First-principles data

Ni₅FeP (space group P4/mmm) / DFT-r2SCAN / average DOS within approximately ±0.4 eV of the Fermi level 0.476 states/eV per atom / spin polarization near EF -28.48 % / largest on-site spin moment 3.411 Bohr magnetons
PbCdOCl2 (space group P21/c), (010) surface, 18.1 Å film / DFT-HSE06 / electron affinity 3.3 eV
MoAgLiO₄(100) surface (space group I4̄), 7.6-Å-thick slab / DFT-HSE06 / surface energy σ 0.2 J/m^2
SnTi₃ (space group Pm3̄m), point defect Mo_{Sn}, sublattice concentration 1/8 / DFT-HSE06 / average DOS within approximately ±0.4 eV of the Fermi level 0.850 states/eV per atom